DFT results

According to r2SCAN meta-GGA, MgCu5Ga7 (Imm2) has a CIELAB lightness L* of 90, an a* value of 0.00, a CIELAB yellow-blue coordinate b* of 1 and a C* (CIELAB color) of 1.
According to r2SCAN+U+rVV10, CoSn2Br6 (C2/c) has a net magnetic moment μ of 0.00 μ_B/atom.
According to r2SCAN+U+rVV10 shifted to the HSE06 gap, Rb2LiCrI6 (C2/m) has a RI (long-wavelength limit) of 2.07, an optical permittivity ε_opt of 4.30, a refractive index at 589 nm of 2.35, a birefringence in the long-wavelength limit of 0.058, a refractive-index anisotropy at 589 nm of 0.192 and a direct-transition absorption onset at α = 1 × 10⁴ cm⁻¹ of 2.29 eV.
According to r2SCAN meta-GGA, Sc4Rh2PdAu (R-3m) has an average Bader volume per Sc atom of 10.5 Å3, an average Bader volume per Rh atom of 24.7 Å3, an average Bader volume per Pd atom of 23.4 Å3 and an average Bader volume per Au atom of 26.0 Å3.
According to r2SCAN+rVV10, C2H10O3S (P21/c) has an electron effective mass along b of 2.2 m₀, an electron effective mass me* at 4° from a of 2.5 m₀ and a conduction-band effective mass at 4° from the normal to the (001) plane of 3.6 m₀.
According to r2SCAN+rVV10, Cs2Ag2SnTe4 (Fmm2) has a volume of 35.5 A^3/atom.
According to HSE06 hybrid DFT, SrFe2Cl8 (C2/c) has a theoretical band gap of 3.60 eV.
According to HSE06 hybrid DFT, TmAlS3 (Ama2) (remark: 4f levels left out) has a theoretical band gap of 3.39 eV.
At the r2SCAN meta-GGA level, V5Ru6Ir (Immm) shows an optical reflectivity R at 450 nm of 68 %, an optical reflectivity R at 550 nm of 65 %, an optical reflectivity R at 633 nm of 65 % and an optical reflectivity R at 650 nm of 65 %.
At the r2SCAN+U level, Y2CoMnO6 (P21/c) shows an electron density-of-states effective mass of 2.9 m₀, a Nc at 300 K of 1.2e+20 per cm³, a separation between the lowest conduction band and the next one of the same spin of 0.00 eV, an exchange splitting between the conduction band minima of the two spin channels of 0.88 eV, a hole effective mass mp* of 3.4 m₀ and a hole density-of-states effective mass of 4.1 m₀.
At the r2SCAN meta-GGA level, LaHfIn6 (P4/mmm) shows a D(EF) of 0.39 per eV per atom.
According to r2SCAN+U, maricite NaMnPO4 has a valence-band separation Ev1 − Ev2 within the VBM spin channel of 0.03 eV.
According to r2SCAN meta-GGA, TaNb6Bi (Pm-3) has a stiffness coefficient c11 of 295 GPa, a stiffness coefficient c12 of 112 GPa and a stiffness coefficient c44 of 76.0 GPa.
According to r2SCAN meta-GGA, Mg4Rh3Au (R-3m) has a plasma frequency of 5.52 eV, an rms Fermi velocity ⟨v_F²⟩^(1/2) of 6.80 ×10⁵ m/s, a ρλ of 11.9 ×10⁻¹⁶ Ω m², an ωp,min of 5.40 eV, a largest intraband plasma frequency of 5.58 eV and a best-axis ρλ of 11.9 ×10⁻¹⁶ Ω m².
At the r2SCAN meta-GGA level, YbNi2Ge (P63/mmc) shows a bare intraband plasma frequency ħω_p of 4.73 eV, a minimum unscreened ħω_p over polarizations of 3.73 eV, a lowest plasmon excitation energy of 14.17 eV, a negative of the ratio of the real to the imaginary part of the permittivity at 633 nm of 0.61, a solar absorptance of an opaque sample of 37 % and a luminous transmittance T_lum for a 10 nm thin film of 43 %.
According to HSE06 hybrid DFT, RbKTiCl6 (P312) has a theoretical minimum vertical gap between the valence and conduction bands of 3.70 eV and a theoretical energy gap including spin-orbit interaction of 3.66 eV.
At the r2SCAN+rVV10 level, K3MgCl5 (I4/mcm) shows an enthalpy of formation of -2.26 eV atom⁻¹.
At the r2SCAN+U shifted to the HSE06 gap level, Li7Ni5O12 (C2) shows a refractive index nearly perpendicular to (100) at a wavelength of 589 nm of 2.61, an index of refraction for c-polarized light (589 nm) of 2.75 and a refractive index at 589 nm for light polarized at 4° to b of 2.95.
According to r2SCAN meta-GGA, the 237Np Mössbauer spectrum of MnNpBr6 (R-3) has an isomeric shift of Np referred to NpAl2 of 0.00 mm/s.
At the r2SCAN+rVV10 level, Li2CeI6 (P-31m) shows a volume of 36.0 A^3/atom.
According to r2SCAN+U, Gd2CoPo2O6(SO4)2 (P-1) has a magnitude of the spin contribution to the gadolinium magnetic moment in the presence of SOC of 6.82 μ_B, a magnitude of the spin contribution to the cobalt magnetic moment in the presence of SOC of 2.57 μ_B and a net μ_spin (SOC) of 3.00 μB per formula unit.
At the r2SCAN meta-GGA level, NaLiPd2F6 (R3) shows an EFG Vzz (Na) of 0.55 ×10²¹ V/m², a Na-site field-gradient asymmetry parameter of 0.00, a magnitude of CQ(Na) of 1.37 MHz, a highest-frequency Na NQR line of 0.686 MHz, an EFG Vzz (Li) of 0.05 ×10²¹ V/m² and a Li-site field-gradient asymmetry parameter of 0.00.
At the r2SCAN meta-GGA level, KSrZn2F8 (I-4) shows a net magnetic moment μ of 0.08 μ_B/atom.
At the r2SCAN meta-GGA level, Tm5Si3C (P63/mcm) shows an EFG Vzz (Si) of 3.90 ×10²¹ V/m², a Si-site field-gradient asymmetry parameter of 0.25, an EFG Vzz (C) of -1.20 ×10²¹ V/m² and a C-site field-gradient asymmetry parameter of 0.00.
According to r2SCAN meta-GGA, NaCoVSe3 (P21/m) has a D(EF) of 0.27 per eV per atom.
According to r2SCAN meta-GGA, BaVO2(PO4) (P21/c) has a K0 of 73 GPa.
At the r2SCAN meta-GGA level, Ba2HoCu3O7 (Pmmm) shows a stiffness coefficient c44 of 58.3 GPa, a stiffness coefficient c55 of 47.6 GPa and a stiffness coefficient c66 of 98.9 GPa.
According to r2SCAN meta-GGA, Rh2MnSb (I4/mmm) has a K0 of 183 GPa.
At the r2SCAN meta-GGA level, the 121Sb Mössbauer spectrum of Ca2Rh4SbAs3 (P-4m2) shows an isomeric shift of Sb referred to InSb of 0.82 mm/s, a Sb quadrupole coupling constant of 9.10 mm/s, an EFG Vzz (Sb) of -20.7 ×10²¹ V/m² and a Sb-site field-gradient asymmetry parameter of 0.00.
According to r2SCAN meta-GGA, Y2ScN3 (Immm) has an average Bader volume per Y atom of 12.6 Å3, an average Bader volume per Sc atom of 9.4 Å3 and an average Bader volume per N atom of 15.7 Å3.
At the r2SCAN+rVV10 level, Ba2LaTe3 (C2/m) shows a barium 5d density of states at the Fermi energy per eV per barium atom of 0.49, a lanthanum 5d density of states at the Fermi energy per eV per lanthanum atom of 0.94, a lanthanum 4f density of states at the Fermi energy per eV per lanthanum atom of 0.16, a tellurium 5s density of states at the Fermi energy per eV per tellurium atom of 0.002 and a tellurium 5p density of states at the Fermi energy per eV per tellurium atom of 0.046.
At the r2SCAN meta-GGA level, SrZrGe2O7 (C2) shows a VB1–VB2 splitting of 0.16 eV.